Calculated properties

r2SCAN predicts that RbK2HoV2O8 [P-3m1] has an electron effective mass in the ab plane of 1.4 m₀ and an electron effective mass along c of 3.5 m₀.

r2SCAN+U+rVV10 predicts that PaVI₆ [P-31m, #162] has an electron effective mass in the ab plane of 19 m₀ and an electron effective mass along c of 6.9 m₀.

r2SCAN predicts that Sn₃SbF₉ [Pbcm, #57] has an electron effective mass along c of 0.66 m₀, an electron effective mass me* along the a direction of 1.3 m₀ and an electron effective mass along b of 1.5 m₀.

r2SCAN+rVV10 gives SbPoBr [P3m1, #156] an electron effective mass in the ab plane of 0.11 m₀ and an electron effective mass along c of 0.17 m₀.